{"formula": "substitutionally doped 2H-WSe2 (P63/mmc, Cl on Se, site fraction 6.25%, N_Cl = 2.0×10²¹ cm⁻³)", "case": "periodically doped bulk layered solid, neutral dopants, cell held at the pristine r2SCAN+rVV10 size and shape, no spin-orbit interaction", "xc": "HSE06 on r2SCAN+rVV10 geometries", "remark": "not checked against measurements", "VBM shift upon doping, with host-core alignment [eV]": -0.087, "valence-band-edge spectral weight after doping [%]": 96, "projection of the VBM state onto Cl [%]": 0.4, "shift of the conduction band minimum on doping, referenced to the host atomic cores [eV]": -0.256, "Bloch character retained by the conduction band edge [%]": 81, "projection of the CBM state onto Cl [%]": 2.9}
{"formula": "InAlP2 (P-4m2) with Zn on 6.25% of the Al sites (6.8×10²⁰ cm⁻³)", "case": "ordered alloy, periodic array of neutral dopants, at the undoped r2SCAN lattice, no spin-orbit coupling", "xc": "LAK on r2SCAN geometries", "remark": "not checked against measurements", "VBM shift upon doping, with host-core alignment [eV]": 0.086, "valence-band-edge spectral weight after doping [%]": 96, "projection of the VBM state onto Zn [%]": 1.7, "shift of the conduction band minimum on doping, referenced to the host atomic cores [eV]": 0.066, "Bloch character retained by the conduction band edge [%]": 99, "projection of the CBM state onto Zn [%]": 0.8}
{"formula": "AlSb (F-43m) with 6.25% of the Al atoms replaced by Ge (1.1×10²¹ cm⁻³)", "case": "neutral dopants in a periodic supercell, lattice constants fixed at the undoped r2SCAN+rVV10 values, without SOC", "xc": "r²SCAN", "remark": "not checked against measurements", "VBM shift upon doping, with host-core alignment [eV]": -0.033, "valence-band-edge spectral weight after doping [%]": 99, "projection of the VBM state onto Ge [%]": 1.2, "spin splitting at the top of the valence band (E_minority − E_majority) [eV]": 0.012}
{"formula": "hexagonal ZnO (P63mc) in which La substitutes for 1.39% of the Zn (dopant concentration 5.9×10²⁰ cm⁻³)", "case": "neutral dopants in a periodic supercell, undoped r2SCAN lattice parameters, without SOC", "xc": "r²SCAN", "remark": "not checked against measurements", "VBM shift upon doping, with host-core alignment [eV]": -0.006, "valence-band-edge spectral weight after doping [%]": 95, "projection of the VBM state onto La [%]": 0.0, "shift of the conduction band minimum on doping, referenced to the host atomic cores [eV]": 0.026, "Bloch character retained by the conduction band edge [%]": 96, "projection of the CBM state onto La [%]": 0.5}
{"formula": "bulk InAs (F-43m) in which 3.12% of the arsenic sites are occupied by chlorine (impurity density 5.6×10²⁰ cm⁻³)", "case": "periodic array of neutral dopants, at the undoped r2SCAN+rVV10 lattice, site symmetry mm2, no spin-orbit coupling", "xc": "r²SCAN", "remark": "not checked against measurements; the host is distorted throughout the cell", "VBM shift upon doping, with host-core alignment [eV]": -0.065, "valence-band-edge spectral weight after doping [%]": 86, "projection of the VBM state onto Cl [%]": 0.6}
{"formula": "bulk InSb (F-43m) in which 6.25% of the antimony sites are occupied by selenium (impurity density 9.0×10²⁰ cm⁻³)", "case": "neutral dopants in a periodic supercell, lattice constants fixed at the undoped r2SCAN+rVV10 values, without SOC", "xc": "HSE06 on r2SCAN geometries", "remark": "not checked against measurements", "VBM shift upon doping, with host-core alignment [eV]": -0.131, "valence-band-edge spectral weight after doping [%]": 94, "projection of the VBM state onto Se [%]": 1.9, "shift of the conduction band minimum on doping, referenced to the host atomic cores [eV]": -0.329, "Bloch character retained by the conduction band edge [%]": 92, "projection of the CBM state onto Se [%]": 2.8}
{"formula": "Si (Fd-3m) with Be on 0.781% of the Si sites (3.9×10²⁰ cm⁻³)", "case": "periodic array of neutral dopants, at the undoped r2SCAN lattice, no spin-orbit coupling", "xc": "r²SCAN", "remark": "not checked against measurements", "VBM shift upon doping, with host-core alignment [eV]": 0.144, "valence-band-edge spectral weight after doping [%]": 87, "projection of the VBM state onto Be [%]": 4.5, "shift of the conduction band minimum on doping, referenced to the host atomic cores [eV]": 0.049, "Bloch character retained by the conduction band edge [%]": 99, "projection of the CBM state onto Be [%]": 0.2}